- BaCaGe in P4/nmm, temperature: 300, doping: 20: r2SCAN electron m*<sub>cond</sub> at n = 10²⁰ cm⁻³ and 300 K 0.36 m0, n-type Fermi surface complexity factor N<sub>v</sub>*K* at 10²⁰ cm⁻³ and 300 K 1.0, (S²σ)_max for electron doping along the highest-PF axis (CRTA, τ = 10 fs, T = 300 K) 3.5 μW/(cm K²), hole m*<sub>cond</sub> at p = 10²⁰ cm⁻³ and 300 K 1.11 m0, p-type Fermi surface complexity factor N<sub>v</sub>*K* at 10²⁰ cm⁻³ and 300 K 1.1, best-axis power factor S²σ at optimal hole doping at room temperature for a relaxation time of 10 fs 8.3 μW/(cm K²)
- KGe2SbTe4 in C2/m: r2SCAN+rVV10 atomic volume 31.8 Å^3/atom